Simulation summary

We ran r2SCAN meta-GGA on AgCr4GaS8 (F-43m, no. 216) and found that its one-dimensional rms displacement of Ag atoms at 298 K is 0.104 angstrom, its one-dimensional rms displacement of Ga atoms at 298 K is 0.082 angstrom, its one-dimensional rms displacement of Cr atoms at 298 K is 0.079 angstrom and its one-dimensional rms displacement of S atoms at 298 K is 0.082 angstrom.
When negative charge carriers (e⁻) in chalcopyrite CuInS2 (I-42d, no. 122) is calculated with r2SCAN + SOC (remark: The undoped crystal's own electrons and holes change the coefficient by 10 μV/K or more up to 10¹⁸ per cm³ at 600 K and up to 10¹⁹ at 900 K, and the second set's often at heavier doping and lower temperature too. Those values hang on the gap, and on giving electrons and holes the same relaxation time. r2SCAN usually makes a gap too narrow. HSE06 gives these bands a gap of 1.19 eV), the Seebeck coefficient at 300 K and a carrier concentration of 1e+18 cm⁻³ is -191 μV/K, the Seebeck coefficient at 300 K and a carrier concentration of 1e+19 cm⁻³ is -68 μV/K and the Seebeck coefficient at 300 K and a carrier concentration of 1e+20 cm⁻³ is -25 μV/K.
When CuAu-I-type MnPt (at 300 K) is calculated with r2SCAN meta-GGA, the median mean free path of heat carriers is 31 nm, the median phonon group velocity (heat-carrying modes) is 2.2 km s⁻¹ and the median phonon lifetime (heat-carrying modes) is 14 ps.
We ran r2SCAN+U on MgFe2O5 (Cmcm) (at 600 K) and found that its 50% thermal conductivity accumulation frequency at 100 nm grain size is 98 1/cm and its 90% thermal conductivity accumulation frequency at 100 nm grain size is 324 1/cm.
We ran r2SCAN+rVV10 and r2SCAN on As2O11Te3 (P-1, no. 2) and found that its average LO phonon energy is 58 meV.
When negative charge carriers (e⁻) in N2S2Sn (C2/m, no. 12) is calculated with HSE06 + SOC, the maximum power factor divided by relaxation time at 300 K is 21 ×10¹⁰ W/(m K² s), the maximum power factor divided by relaxation time at 600 K is 41 ×10¹⁰ W/(m K² s) and the maximum power factor divided by relaxation time at 900 K is 58 ×10¹⁰ W/(m K² s).
We ran r2SCAN meta-GGA on CaH2P2O7 (C2/c) (at 600 K) and found that its phonon frequency below which 50% of the heat is carried is 55 1/cm and its phonon frequency below which 90% of the heat is carried is 220 1/cm.
When Mn(NO3)2 (Pa-3) is calculated with r2SCAN+U, the phonon cutoff frequency is 1481 1/cm, the average phonon frequency ⟨ω⟩ is 550 1/cm, the ΘD from the first moment of the phonon DOS is 1056 K, the largest frequency gap in the phonon band structure is 453 1/cm, the ZPVE is 102.4 meV per atom and the specific heat at constant volume at 298 K is 0.781 J/g·K.
When hole carriers in N3TaZn2 (Cmc21, no. 36) is calculated with r2SCAN + SOC, the Seebeck coefficient at 900 K and a carrier concentration of 1e+18 cm⁻³ is 769 μV/K, the Seebeck coefficient at 900 K and a carrier concentration of 1e+19 cm⁻³ is 571 μV/K, the Seebeck coefficient at 900 K and a carrier concentration of 1e+20 cm⁻³ is 373 μV/K and the Seebeck coefficient at 900 K and a carrier concentration of 1e+21 cm⁻³ is 186 μV/K.
When matlockite-type SrBrF (P4/nmm) (at 600 K) is calculated with r2SCAN meta-GGA, the lattice thermal conductivity along the a axis within a single 100 nm grain is 1.5 W/mK, the single-grain lattice thermal conductivity κl (b axis, 100 nm grain) is 1.5 W/mK and the κL along c in a single 100 nm grain is 0.83 W/mK.
We ran HSE06 + SOC on holes in TiRuIrGa (F-43m) and found that its Seebeck coefficient at 600 K and a carrier concentration of 1e+18 cm⁻³ is 327 μV/K, its Seebeck coefficient at 600 K and a carrier concentration of 1e+19 cm⁻³ is 294 μV/K and its Seebeck coefficient at 600 K and a carrier concentration of 1e+20 cm⁻³ is 130 μV/K.
When HgP2 (Pna21, no. 33) is calculated with r2SCAN meta-GGA, the optical permittivity ε_opt is 11.7, the vibrational part of the static dielectric constant is 3.85, the refr. index is 3.41, the Δn is 0.039, the normal-incidence reflectance below the band gap is 0.299 and the high-frequency polarizability α∞ is 12.9 Å³ per formula unit.